| compound | theory | energy difference ΔE with respect to the starting configuration [eV] |
|---|---|---|
| Si: silicon with 1 In and 2 Si added, in charge state +2, structure a4517e | PBEsol | -0.90 |